Calculated properties

solution equilibrium [Sc(SO4)(H2O)5]^+ + SO4^2- <=> [Sc(SO4)2(H2O)4]^- + H2O (water as solvent), ligand, in any protonation state: sulfate; ωB97M-V/SMD//B3LYP-D4 with no outer waters (remark: this method missed its lab check; the method's mean absolute error on like measurements is 9.3 log units); log10 of the binding constant at 25 °C: 11.5; standard Gibbs energy of reaction at 25 °C: -65.5 kJ/mol
rutile TiO2, Co-for-Ti substitution (CoTi), charge +1, spin 1, about C1 symmetry, nucleus: Co with 6 O at 1.81 to 1.92 Å, part of the defect, 1.81 Å from the atom with the most spin; r²SCAN on HSE06 geometries (remark: not checked against measurements; this charge is never the stable one); quadrupole coupling eQVzz/h of ⁵⁹Co: -70.3 MHz
the reaction HfNF3* → HfNF2* + F* on Hf/N-terminated HfN(100); RPBE//rev-vdW-DF2; activation barrier from the adsorbed reactant: 1.23 eV
reactant complex (RC) for the ligand-exchange reaction RuF5 + SiH3N(CH3)2 → Ru(N(CH3)2)F4 + SiH3F in the gas phase, spin quartet; PW6B95-D3(BJ)//ωB97X-D3(BJ) (remark: not checked against measurements); enthalpy at 298 K relative to the separated reactants: -216.6 kJ/mol
wurtzite AlN (P63mc), Ta on Al's site, charge -1, spin 3/2, about Cs symmetry, nucleus: N with 3 Al at 1.82 to 1.86 Å and 1 Ta at 2.08 Å, 2.08 Å from the atom with the most spin, mean of 2 alike; r²SCAN on HSE06 geometries (remark: sensitive to the k-mesh); net spin on the atom (in its Voronoi cell): 0.149 electrons
amorphous phase of In-Ga-Zn-O with 10:1:1 cation stoichiometry, In atom (with a share of the trapped electrons; neighbours O at 2.17, 2.19, 2.20 and 2.39 Å; nearest metal In at 2.97 Å; 1.95 Å from the defect) at an O vacancy with one H 3.6 Å away (charge -1; as H on metal; the missing O was bonded to 3 In and 1 Zn; the metals nearest to the vacant site are In at 1.7 Å, In at 2.0 Å, In at 2.3 Å, In at 3.5 Å and In at 3.9 Å); r2SCAN (remark: a learned potential made the glass; it may ionize in a larger cell; metals trap two of the electrons, and in HSE06 such forms are almost never as stable as charge +1); gain of s electrons in the atom's sphere (relative to the same atom without the defect): 0.15
hexagonal molybdenum phosphide (MoP) (P-6m2, No. 187), Os diffusion via vacancies, substitutional on the Mo site, paired with a Mo vacancy, chemical potentials limited by the elemental phases or spontaneous vacancy formation, competing compounds neglected; RPBE on r²SCAN geometries (remark: the same calculation in r2SCAN missed its lab check; a structure wasn't relaxed in its final electronic state; diffusion in real samples may be far faster); activation energy of diffusion with equilibrium vacancies (Mo-rich): 5.66 eV; activation energy of diffusion with equilibrium vacancies (P-rich): 4.41 eV
silyl-transfer reaction WOF4 + SiH2Cl2 → WO(SiHCl2)F3 + HF in the gas phase; ωB97X-D3(BJ); W-Si distance (new bond in the first product): 2.55 Å; W-Si Mayer bond order (new bond in the first product): 0.85; Hirshfeld charge on the W in the first product: 0.80 e; H-F distance (new bond in the second product): 0.93 Å; H-F Mayer bond order (new bond in the second product): 0.97
a free-standing (-111) film of 6 cation layers cut from monoclinic (P21/c) Hf0.5Zr0.5O2, Hf and Zr in alternate planes, with 2 H2O taken up on each face, doped with 1 Ge for Hf per 44 Å² cell, dopants in the outermost cation layer at the face with the higher vacuum level before doping; PBEsol on r²SCAN+rVV10 geometries (remark: not checked against measurements; includes a lasting rearrangement of the host; sensitive to the arrangement of H); change on doping in the vacuum-level step (face with the higher vacuum level before doping minus face with the lower vacuum level before doping): -0.45 eV
diffusion of the interstitial H along the coincidence interface of Al3Sc(111) with N-terminated TiN(111), matched at 1:4 surface cells, rotated by 0°, TiN strained by -3.4% and -3.4%; PBEsol (remark: the same calculation in r2SCAN missed its lab check; an idealized interface); migration barrier (along [10-1]): 0.63 eV; migration barrier (along [-12-1]): 0.63 eV; migration barrier in the easiest direction minus the bulk's: 0.43 eV; migration barrier in the easiest direction minus the bulk's, plus the segregation energy: -0.34 eV
cubic magnesium cadmium telluride (Mg3CdTe4) (P-43m, No. 215), C-for-Cd substitution (CCd), chemically ordered alloy, elemental reservoirs (Δμ_i = 0 for all species); HSE06 (remark: not checked against measurements); formation energy with Fermi level in mid gap: 6.46 eV; most stable charge with Fermi level in mid gap: 0.00 e; formation energy with Fermi level at valence band top (charge +2): 4.81 eV; formation energy with Fermi level at valence band top (charge +1): 5.44 eV; formation energy with Fermi level at valence band top (charge 0): 6.46 eV; formation energy with Fermi level at valence band top (charge -1): 8.60 eV
Si3H8* dissociation to SiH3SiHSiH3* + H* on the Co/Si termination of CoSi(100), Cp-precovered at 1.9 nm⁻², slab cell with a surface area of 1.56 nm²; harmonic transition-state theory on optB88-vdW//rev-vdW-DF2 (remark: the same calculation in rev-vdW-DF2 missed its lab check on clean surfaces' barriers); log10 of the backward rate constant in s⁻¹ (300 °C, per site at unit coverages): 6.4; log10 of the reaction probability per collision from the gas (300 °C, if the layer doesn't block it): 0.0
Ba- and W-codoped o-HfO2 (Pca2₁), Ba at 6.25% and W at 6.25% of the cation sublattice, 0 GPa, Hf28Ba2W2O64 quasirandom supercell, single configuration; r2SCAN (remark: not checked against measurements); lattice constant a: 5.326 Å; lattice constant b: 5.091 Å; lattice constant c: 5.121 Å
hafnium zirconium oxide (HfZrO4) (Pc, No. 7), defect pair of an O monovacancy and a La-for-Hf substitution (VO–LaHf), polar orthorhombic phase, alternating Hf/Zr (001) layers, charge state 0, S = 1/2, O site coordinated by 2 Hf and 1 Zr (average distance 2.11 Å), approximately C1 symmetry; r²SCAN on HSE06 geometries; net spin on all the Hf atoms: 0.15 electrons; net spin on all the La atoms: 0.19 electrons; net spin on all the O atoms: 0.31 electrons; net spin on all the Zr atoms: 0.34 electrons
1T-HfS2 (P-3m1), interstitial Mn, with the pure elements as reservoirs; r²SCAN+rVV10 with HSE06 band edges (remark: a lower state may be missing; not checked against measurements); formation energy with Fermi level in mid gap: -1.71 eV; most stable charge with Fermi level in mid gap: 2 e
Al(CH3)2ClI* → Al(CH3)2Cl* + I* over the clean Al-terminated D023-ZrAl3(110) surface; r²SCAN+rVV10//rev-vdW-DF2 (remark: the same calculation in rev-vdW-DF2 missed its lab check; the saddle is mainly another motion than the bond's breaking); activation barrier from the adsorbed reactant: 0.43 eV
F-covered bixbyite In2O3(111) with 3.4 F atoms per nm², ligand transfer F* + AlH(CH3)2 → H* + AlF(CH3)2, which hands H to a top In atom (originally bonded to 3 O and 3 F), 1.78 nm² slab cell; rev-vdW-DF2//r²SCAN+rVV10 (remark: r2SCAN+rVV10 missed its lab check on barriers; a higher saddle may lie on the way; a lower path may exist; the barrier may be largely the molecule's release from another site); transition-state energy (relative to the separated reactants): -1.09 eV; reverse barrier (from the adsorbed products): 0.47 eV
In2O3 (cubic, Ia-3) with a substitutional Sc content of 4.8×10²⁰/cm³ (1.56% of In lattice sites), periodic neutral impurity centers of point group 2, first coordination shell of 6 O, pristine r2SCAN lattice vectors, non-SOC calculation; r2SCAN (remark: not checked against measurements; another form is close in energy, and other methods may prefer it); dopant scattering potential for electrons (rms matrix element times cell volume, between states 0.54 Å⁻¹ apart and 0.99 eV from the band edge): 67 eV Å³
FE PbZr0.5Ti0.5O3 (tetragonal, P4mm, (001) orientation) between the Co-terminated faces of two CoAl(001) electrodes shorted together, 16 cation planes thick, ending in (Zr,Ti)O2 below and PbO above, ordered alloy, CsCl-type CoAl strained to fit the film, abrupt single-domain model, polarized away from the top interface, planes counted from the interface that the polarization points away from; r²SCAN+rVV10 (remark: not checked against measurements); density of states at the Fermi level in cation plane 13: 0.00024 per eV per cation; density of states at the Fermi level in cation plane 14: 0.0026 per eV per cation; density of states at the Fermi level in cation plane 15: 0.0052 per eV per cation; density of states at the Fermi level in cation plane 16: 0.086 per eV per cation
β-Si3N4(0001) with 6.0 NH2 and 6.0 NH per nm², band of the wag of NH2 bonded to Hf and Si (the 3rd highest in wavenumber of 3 such; one mode per cell) at the reacting site before the step N-H* + N-HfCl3* → (N)2HfCl2* + HCl (earlier: HfCl4 binds at N-H and loses Cl as HCl), 1.5 nm² cell; PBEsol (remark: not checked against measurements; less sure, as it couples to atoms that were held); infrared intensity (per cell, field normal to the surface): 16 km/mol
the reaction Rh(acac)(cod)* → Rh(acac)* + cod* on Rh(111) precovered with 5.7 CO per nm², 1.57 nm² cell, acac: acetylacetonate, cod: 1,5-cyclooctadiene; harmonic transition-state theory on RPBE//rev-vdW-DF2 (remark: only an estimate, as no saddle converged; may be too fast, as any rise to the separated fragments isn't counted); log10 of the reaction probability per collision from the gas (300 °C, if the layer doesn't block it): -39.7
α-cristobalite SiO2(101) with 4.9 single silanols per nm², band of the Si-O stretch of OH bonded to Hf and Si (one mode per cell) at the reacting site before the step O-HfCl3* + Me2NNH2 → O-HfCl2(NHNMe2)* + HCl (earlier: HfCl4 binds at O-H and loses Cl as HCl), 1.6 nm² cell; rev-vdW-DF2 (remark: not checked against measurements; less sure, as it couples to atoms that were held); infrared intensity (per cell, field normal to the surface): 29 km/mol
polar Pca2_1 Hf0.5Zr0.5O2(111) slab between the (0001) faces of two ruthenium electrodes shorted together, 6 cation planes thick, ordered alloy, hcp Ru strained to the oxide's in-plane lattice, abrupt single-domain model, P relative to fluorite (cubic), top Ru electrode with its interface plane replaced by W, P away from the top interface; RPBE on r²SCAN+rVV10 geometries (remark: not checked against measurements); out-of-plane electric field in the film (negative if it opposes the polarization): 3.0 MV/cm
a-Si2N2O (1.7 NH2 nm⁻², 3.4 OH nm⁻², 3.4 NH nm⁻²), etch step (*N)(*O)2Si(NH2) + HCl(g) → (*O)2SiCl(NH2) + *NH (HCl breaking the Si-N back bond), Si site with initial bond lengths Si-O 1.63, 1.64 Å and Si-N 1.71, 1.72 Å, breaking the 1.72 Å bond, 1.18 nm² cell; HSE06-D3(BJ)//r²SCAN+rVV10 (remark: not checked against measurements; a proton is already shared or passed in the adsorbed state; one patch of a glass that a learned potential made; one site of one small amorphous model; the surface is metastable, as it has a lower form); adsorption energy before reaction (negative if bound): -0.84 eV
formation of CH3CH2O* and H* from CH3CH2OH* on the Mo(110) slab with Cp preadsorbed at a surface density of 2.3 nm⁻², slab cell with a surface area of 1.75 nm²; r²SCAN+rVV10//rev-vdW-DF2 (remark: not checked against measurements); reaction energy (each species adsorbed separately): -1.71 eV
the reaction IrCp(CO)2* → IrCp(CO)* + CO* on Ir(211); harmonic transition-state theory on optB88-vdW//rev-vdW-DF2 (remark: the same calculation in rev-vdW-DF2 missed its lab check on barriers; an adsorbate's ring lies on the surface, and has nearly left its metal; it probably has a faster way to split); log10 of the backward rate constant in s⁻¹ (300 °C, per site at unit coverages): 6.5
Ti2AlC (P63/mmc), Cl trapped at a vacancy of C, Cl next to 6 Ti, including the vacancy's formation, Cl taken from HCl with release of H2, removed C referred to the pure element; r2SCAN (remark: not checked against measurements); solution energy (without zero-point energy): 2.64 eV; solution energy (with zero-point energy): 2.66 eV
clean diamond C(100)(2×1), symmetric-dimer reconstruction, C atom (in C5H7O2; bonded to 2 O and 2 C) of reacted acetylacetone (enol) (split into C5H7O2 (on C) and H (on C)), 0.99 nm⁻² coverage; r²SCAN ΔSCF on r²SCAN+rVV10 geometries (remark: not checked against measurements; other products may be lower); core-level C 1s binding-energy shift (relative to C bonded to O and 2 C in gaseous Hacac, 1.25, 1.43 and 1.50 Å from its heavy neighbours): 0.29 eV; initial-state part of the C 1s shift (relative to C bonded to O and 2 C in gaseous Hacac, 1.25, 1.43 and 1.50 Å from its heavy neighbours): 1.70 eV; final-state (screening) part of the C 1s shift (relative to C bonded to O and 2 C in gaseous Hacac, 1.25, 1.43 and 1.50 Å from its heavy neighbours): -1.41 eV
vapor-phase conversion of VCl4 to V(CH3N(CH3)NH)Cl3 by protonolysis with (CH3)2NNH2 (byproduct HCl); ωB97X-D3(BJ); reaction entropy at 298 K and 1 bar: -23.8 J/(mol K); zero-point contribution to the reaction enthalpy: -10.1 kJ/mol
zinc on the silicon site near the interface of a-SiO2 on a-InGaZnO4, site in the amorphous SiO2 film, 1.0 Å off interface 1, CN = 4 (O); HISS (remark: one site in one model; shallow levels aren't counted; includes a wider rearrangement of the stack); stable charge with the Fermi level at the VBM of amorphous InGaZnO4: 2 e; stable charge with the Fermi level at the CBM of amorphous InGaZnO4: -2 e
NH2-covered Al/Cu-terminated η2-CuAl(001) surface (axes b < c < a), slab cell with a surface area of 1.23 nm²; r²SCAN+rVV10//rev-vdW-DF2 (remark: not checked against measurements); mean formation energy per adsorbate (0.8 per nm², against NH3(g) and H2(g)): -1.25 eV
wet-etch step in which HF and H3O⁺ in water jointly break the Si-O bond of the SiO2 cluster model SiF3-OSi(OH)2F, 3 more waters included explicitly, 1 mol dm⁻³ etchant with its components already associated, proceeds associatively; ωB97M-V/SMD//B3LYP-D4 (remark: this method missed its lab check); Gibbs energy of the fourth transition state relative to the separated reactants (Si-O breaks, 25 °C): 29.2 kJ/mol; Gibbs energy of the product complex relative to the separated reactants (25 °C): 23.6 kJ/mol